Calculated properties

Q: What does HSE06 hybrid DFT give for an O vacancy near the interface of monoclinic ZrO₂(001) on amorphous SiO₂ (d = 0.6 Å from interface 2 into a-SiO₂, first shell 1 Si / 1 Zr) (remark: one site in one model; this method missed its lab check)?
A: The unrelaxed (vertical) level for charge -1→0, measured up from the VBM of monoclinic ZrO₂ is 3.90 eV, the ionic relaxation energy in charge state 0 after a vertical transition from charge state -1 is 1.05 eV and the ΔQ (0/-1) is 3.3 amu^½ Å.